| Crystal | Space group | Functional | Remark | net magnetization [μ_B/atom] |
|---|---|---|---|---|
| cesium silver gold telluride (CsAgAu₂Te₂) | #12 | DFT-r2SCAN | - | 0.00 |
| Zn2FeO3 | Imm2 | r2SCAN+U | - | 0.00 |
| sodium lithium chromium fluoride (Na₄Li₆Cr₅F₂₄) | #88 | r2SCAN+U | the magnetic order is undecided | 0.41 |
| Ca₃B₂N₈ | #65 | DFT-PBE | - | 0.00 |